Simulation summary

[PBEsol] cubic SnCsBr3, +2.4% biaxial strain in the (111) plane: V/N = 39 Å^3/atom
[HSE03] HfSiC2 in Cm: calculated min. direct gap = 1.418 eV
[PBEsol] Ag2Ga in P-62m, at 6 GPa: V/N = 15 Å^3/atom
[LDA] NbHfCN in P4/mmm: electronic density of states near the Fermi level (within about 0.2 eV) = 0.343 states/eV per atom, average Fermi velocity = 8.126 10⁵ m/s
[MACE-MPA-0 (machine-learned potential)] NiPb2Se2Te in P3m1 (remark: doubtful: it relaxed to a cell whose proportions differ from the given one's by over 8%; without LO-TO splitting): highest Γ-point phonon frequency = 145 cm^-1
[PBE] SnRuPb2O6 in P4/mmm: electronic density of states near the Fermi level (within about 0.2 eV) = 0.329 states/eV per atom, spin polarisation of the electronic states near the Fermi level = 3.29 %, largest local magnetic moment (spin contribution) = 0.915 μB
[PBE0@PBE] Ga5InP6 in P3m1, +1.8% shear strain between [1-100] and [11-20]: calculated band gap Eg = 2.3 eV
[PBE0] ordered Hf0.5Zr0.5O2 in P-4m2, +4.5% shear strain between [001] and [110]: calculated min. direct gap = 6.838 eV
[r²SCAN] ErVC2 in R-3m: V/N = 12 Å^3/atom
[LDA] Ga2Cd2O5 in P-3m1: calculated min. direct gap = 1.026 eV
[PBE] Cd3STe2 in Cm, +2.4% biaxial strain in the (001) plane: E_strained − E_unstrained = 7.326 meV/atom, average of the two in-plane principal stresses (tension taken as positive) = 1.572 GPa
[LDA] SnMg in R-3m (remark: without LO-TO splitting): highest Γ-point phonon frequency = 251 cm^-1
[rev-vdW-DF2] SiC in P63/mmc: me* = 0.17 m0 [observed: SiC (phase not stated): electron mass 0.6 m_e]
[r2SCANh] Zn2HgSeTe2 in P3m1, +1.5% biaxial strain in the (10-10) plane: calculated min. direct gap = 0.871 eV
[AM05] HfSrO3 in P4mm: me* = 0.56 m0
[PBEsol] TiTaO4 in Cmmm: net spin moment = 0.1 μB/atom
[r²SCAN] ordered Hf0.6Ti0.4N in C2/m, -1.5% biaxial strain in the (100) plane: electronic density of states near the Fermi level (within about 0.2 eV) = 0.375 states/eV per atom
[MACE-MPA-0 (machine-learned potential)] SnZrMg2O6 in Fm-3m: V/N = 14 Å^3/atom
[PBE] ordered Sn0.25Ge0.5Si0.25O2 in Pmmm, +1% uniaxial strain along [010]: me* = 0.23 m0
[PET-OMAD-S+D3(BJ) (machine-learned potential)] Sn3N4 in I-43d: V/N = 14 Å^3/atom
[PW91] SiPb in I-4m2: electronic density of states near the Fermi level (within about 0.2 eV) = 0.493 states/eV per atom, average Fermi velocity = 11.36 10⁵ m/s
[CHGNet 0.3.0 (machine-learned potential)] Te-I, +2% biaxial strain in the (0001) plane (remark: doubtful: it relaxed to a cell whose proportions differ from the given one's by over 8%): E_strained − E_unstrained = 0.645 meV/atom, average of the two in-plane principal stresses (tension taken as positive) = 0.148 GPa
[PBE+rVV10L] ordered Ta0.5Nb0.5N in P-6: calculated band gap Eg = 0.0 eV
[CHGNet 0.3.0 (machine-learned potential)] Ag in C2/m, +2.4% biaxial strain in the (001) plane, other dimensions held: E_strained − E_unstrained = 9.964 meV/atom, average of the two in-plane principal stresses (tension taken as positive) = 3.312 GPa